DFT results

GGA-PBE predicts that β-K2Hg3Ge2S8 (applied [001]–[010] shear of +2.25%) has an energy difference ΔE with respect to the unstrained lattice of 0.373 meV atom⁻¹ and a shear stress σs of 0.192 GPa. EAM (force field) predicts that PdAuAg6 (space group P4/mmm) (-1.6% biaxial strain in the (001) plane) has an energy difference ΔE with respect to the unstrained lattice of 2.757 meV atom⁻¹ and a ⟨σ∥⟩ (tension positive) of -1.756 GPa. DFT-LDA gives Ge2Y2Te5 (space group P-3m1) (+1.5% biaxial strain in the (0001) plane) an energy difference ΔE with respect to the unstrained lattice of 3.420 meV atom⁻¹ and a ⟨σ∥⟩ (tension positive) of 1.210 GPa. GFN1-xTB (tight binding) gives In2Ga2P3As (space group R3m, No. 160) (under uniaxial strain of -1.5% in the [0001] direction) an energy difference ΔE with respect to the unstrained lattice of 1.799 meV atom⁻¹ and a uniaxial normal stress (compression negative) of -1.573 GPa. MACE-MPA-0 (machine-learned potential) predicts that alpha-Sn (space group Fd-3m) (-1% biaxial strain in the (001) plane) has an energy difference ΔE with respect to the unstrained lattice of 0.949 meV atom⁻¹ and a ⟨σ∥⟩ (tension positive) of -0.428 GPa. PET-OMat-S (machine-learned potential) predicts that TaNbP2 (space group Imm2, No. 44) (applied [010]–[100] shear of +3%) has an energy difference ΔE with respect to the unstrained lattice of 8.282 meV atom⁻¹ and a shear stress σs of 5.428 GPa. r2SCAN+rVV10 predicts that GaBAsP (space group R3m) (+1.5% uniaxial strain along [1-100]) has an energy difference ΔE with respect to the unstrained lattice of 2.180 meV atom⁻¹ and a uniaxial normal stress (compression negative) of 2.799 GPa. PET-OMAD-S (machine-learned potential) predicts that marcasite FeS2 (space group Pnnm) (+2% biaxial strain in the (001) plane) has an energy difference ΔE with respect to the unstrained lattice of 11.62 meV atom⁻¹ and a ⟨σ∥⟩ (tension positive) of 6.920 GPa.